ωB97M-V//PBE0-D3(BJ) predicts that gaseous Ga(OtBu) has a ground-state spin multiplicity of 1.
ωB97M-V//ωB97X-D3(BJ) predicts that gaseous AlBrI⁺ (cation of: bromoiodoaluminium) has a ground-state spin multiplicity of 1.